First-principles data

orthorhombic In3GaN2As2 [Pmm2, orthorhombic] by PET-MAD-S 1.6 (machine-learned potential) (remark: without LO-TO splitting) -> highest-frequency Γ mode without LO–TO splitting 502 cm⁻¹
MoFe2Pt [I-4m2] by SevenNet-l3i5 (machine-learned potential) (remark: without LO-TO splitting) -> highest-frequency Γ mode without LO–TO splitting 209 cm⁻¹